DFT results

Task: estimate the PBEsol result for the neutral nickel vacancy (next to 5 Co, 1 Ir and 6 Ni) in IrCo3Ni4 (space group C2/m, #12) (32-atom supercell, elemental reference states).
Answer: formation energy E_f 1.81 eV

Q: What does HSE06 give for Sn substituting for As (site 2 of 6) in In6GaPAs6 (space group Cm) (1 in 18) (remark: doubtful: it includes the strain energy of another functional's geometry)?
A: The substitutional energy is 1.85 eV.

Task: estimate the r2SCAN result for LaPd2Au (space group Pmma, #51).
Answer: electronic density of states near the Fermi level (within about 0.4 eV) 0.357 states/eV per atom

Task: estimate the HSE12s+SOC result for Ta7Nb7V7C12P2 (space group P1) (middle pair) (remark: doubtful: it includes the strain energy of another functional's geometry).
Answer: energy change ΔE on forming the pair from isolated defects 0.029 eV